DFT results

- Fe5Co2Pt2Ni (P4/mmm, No. 123), uniaxially strained by -2% along [110]: DFT (PBEsol) net magnetic moment μ 1.8 μB/atom
- AlNbO4 (P-4m2, No. 115): DFT (LDA) computed electronic band gap 2.2 eV